{"formula": "AgCuVO4", "sg": "I-4", "xc": "r²SCAN+U", "number of 2p electrons per oxygen atom in filled states": 4.9, "centroid of the occupied O 2p PDOS (E_VBM = 0) [eV]": -3.40}